DFT results

Compound  Symmetry  Case  Method  Rh–S nearest-neighbour bond length for charge -1 [angstrom]  Displacement of Rh from the lattice site in charge state -1 [angstrom]
Zn₄SeS₃  P4̄3m  rhodium replacing zinc (RhZn), atomically ordered alloy  DD-RSH-CAM  2.38  0.33